Computed values

* amorphous SiO2 with 4.1×10¹⁴ OH/cm², reaction [CH3O3S]* + Ru(EtCp)2 → EtCp* + [CH3O3S]Ru(EtCp) (Ru(EtCp)2 = bis(ethylcyclopentadienyl)ruthenium) at a full inhibitor layer of methanesulfonic acid (bound by MeSO3H + OH* → CH3SO3* + H2O; 3.4 per nm²), slab cell with a surface area of 1.45 nm²: HSE06-D3(BJ)//r2SCAN+rVV10 (remark: not checked against measurements; from a constrained structure, not a true saddle; one patch of a glass that a learned potential made; the constraint may raise the top; the slab has a lower form) transition-state energy referenced to the reactants at infinite separation 3.10 eV, E_TS − E_IS, with the adsorbed state as initial state (IS) 3.94 eV
* amorphous Al2O3 with 7.2×10¹⁴ OH/cm², reaction Mo(CO)6 → Mo(CO)5* + CO at a full inhibitor layer of bis(dimethylamino)dimethylsilane (bound by SiMe2(NMe2)2 + H* → SiC4H12N* + C2H7N; 1.8 per nm²), slab cell with a surface area of 1.11 nm²: ωB97M-V//r2SCAN+rVV10 (remark: not checked against measurements; one patch of a glass that a learned potential made; the slab has a lower form) transition-state energy referenced to the reactants at infinite separation 0.90 eV, E_TS − E_IS, with the adsorbed state as initial state (IS) 1.48 eV, energy of the adsorbed products relative to the separated reactants 0.17 eV, overall reaction energy, separated reactants to separated products 0.43 eV
* a-Si3N4 with an areal density of 4.3 per nm² for NH2 and 4.3 per nm² for NH, reaction FC6H4NH2 → C6H5FN* + H* (by N-H scission, opening one of the surface's Si-N bonds), slab cell with a surface area of 1.16 nm²: r2SCAN+rVV10 (remark: this method missed its lab check on barriers; a lower path may exist; its edge-sharing tetrahedra may be unusually reactive; one patch of a glass that a learned potential made; the slab has a lower form) transition-state energy referenced to the reactants at infinite separation 0.67 eV
* Ru (0001), bare, reaction HfCp2Cl2 → Hf(C5H5)2Cl* + Cl* (HfCp2Cl2 = dichlorobis(cyclopentadienyl)hafnium) at a full inhibitor layer of acetic acid (bound by AcOH → C2H3O2* + ½ H2; 7.6 per nm²), less one molecule per cell,, slab cell with a surface area of 1.57 nm²: rev-vdW-DF2//r2SCAN+rVV10 (remark: not checked against measurements; an unconfirmed saddle) transition-state energy referenced to the reactants at infinite separation 1.51 eV, E_TS − E_IS, with the adsorbed state as initial state (IS) 1.92 eV, shift of the transition-state energy by the inhibitor, inhibited less uninhibited surface, each at its best site 3.23 eV
* W (110), bare, reaction [C2H3O2]* + Hf(OtBu)4 → OtBu* + [C2H3O2]Hf(OtBu)3* (Hf(OtBu)4 = tetrakis(tert-butoxo)hafnium) at a full inhibitor layer of acetic acid (bound by AcOH → C2H3O2* + ½ H2; 7.4 per nm²), slab cell with a surface area of 1.48 nm²: rev-vdW-DF2//r2SCAN+rVV10 (remark: not checked against measurements; a surface atom is drawn up, over an unknown barrier; from a constrained structure, not a true saddle) transition-state energy referenced to the reactants at infinite separation 7.99 eV, E_TS − E_IS, with the adsorbed state as initial state (IS) 8.61 eV